crystal, symmetry, system, theory, remark, result
beta-Si3N4, P63/m, Pd on Si's site, r2SCAN, -, minimum Pd–N interatomic distance in charge state +2 1.85 Å; Pd dopant offset from the lattice site at q = +2 0.26 Å; minimum Pd–N interatomic distance in charge state +1 1.87 Å; Pd dopant offset from the lattice site at q = +1 0.30 Å; minimum Pd–N interatomic distance in charge state -3 2.02 Å; Pd dopant offset from the lattice site at q = -3 0.50 Å
As-terminated In0.5Ga0.5As(001) capped with Al2O3, -, Al atom (bonded to 4 O at 1.71 to 1.88 Å; 5.8 Å into the amorphous Al2O3 from the interface) in a stack, PBEsol ΔSCF on HSE06 geometries, atoms' shifts narrowly missed their lab check; one small model of the interface; the alloy is an ordered stand-in; the frozen core made Al's shifts 12% off in test molecules, Al 2p binding energy shift relative to the average inside the amorphous Al2O3 -0.31 eV; initial-state ΔBE(Al 2p) vs. mean line in the a-Al2O3 interior -0.41 eV; final-state contribution to the Al 2p core-level shift relative to the mean line inside the amorphous Al2O3 0.10 eV
dissociative electron attachment to gas-phase AlCl(OH2) producing AlCl⁻ and H2O, -, -, B2GP-PLYP-D3(BJ)//ωB97X-D3(BJ), not checked against measurements, thermochemical threshold at 0 K 0.19 eV
α-AlF3 (11-20) surface, -, "reaction AlH* + 2 F* → Al vacancy + AlHF2(g) at a top Al atom (originally bonded to 5 F), 1.39 nm² cell", r²SCAN+rVV10, not checked against measurements, desorption energy (E_des) of the etch product 4.13 eV